Task: estimate the r2SCAN molecular dynamics result for one impact of a neutral 25 eV H atom on a-Si<sub>3</sub>N<sub>4</sub> with F and NH after structural rearrangement (at normal incidence onto a 0 K slab, aimed 0.1 Å from the highest Si, flight line 0.69 Å from F (height 0.6 Å above the top) and 0.10 Å from Si (depth 0.8 Å below the top)) (remark: one trajectory, not a mean; a learned potential made the glass).
Answer: greatest recoil energy of any of the slab's N atoms 0.58 eV, greatest recoil energy of any of the slab's F atoms 0.66 eV and greatest recoil energy of any of the slab's H atoms 0.11 eV